DFT results

Calculations on ordered Ta0.5Nb0.5WCo4 (P3m1) with r²SCAN yield a mean atomic volume of 12 Å³/atom.